PBE run on CrB-type SrSi (space group No. 63), +2.4% biaxial strain in the (100) plane, other dimensions held finished: electronic density of states near the Fermi level (within about 0.2 eV) = 0.375 states/eV per atom, strain energy = 9.413 meV per atom, half-trace of the in-plane stress tensor (compression negative) = 2.126 GPa
PBE run on CoCu2 (space group No. 12), on the lattice of PtCu2 finished: electronic density of states near the Fermi level (within about 0.2 eV) = 1.009 states/eV per atom, spin polarization near the Fermi level = -67.16 %, max. atomic spin moment m_s = 1.750 μB
PBE run on Ti4NbN5 (space group No. 71) finished: electronic density of states near the Fermi level (within about 0.2 eV) = 0.430 states/eV per atom
r2SCAN run on TiNb2CN2 (space group No. 156), +1.2% uniaxial strain along [11-20] finished: electronic density of states near the Fermi level (within about 0.2 eV) = 0.452 states/eV per atom, strain energy = 1.381 meV per atom, uniaxial stress σ (positive in tension) = 3.770 GPa
PBEsol run on Y4AgHg2In (space group No. 166), +2.25% shear strain between [0001] and [11-20] finished: electronic density of states near the Fermi level (within about 0.2 eV) = 1.042 states/eV per atom, strain energy = 0.983 meV per atom, shearing stress = 0.558 GPa
PBEsol run on HfZrN2 (space group No. 123), +1.6% biaxial strain in the (001) plane finished: electronic density of states near the Fermi level (within about 0.2 eV) = 0.316 states/eV per atom, mean Fermi speed = 9.939 10⁵ m/s, strain energy = 10.75 meV per atom, half-trace of the in-plane stress tensor (compression negative) = 9.498 GPa
WC run on TaHfC2 (space group P-6m2), on the lattice of TaNbC2 finished: electronic density of states near the Fermi level (within about 0.2 eV) = 0.269 states/eV per atom, mean Fermi speed = 6.316 10⁵ m/s
PBE run on FeB-type YPt, -1.2% uniaxial strain along [001] finished: electronic density of states near the Fermi level (within about 0.2 eV) = 0.586 states/eV per atom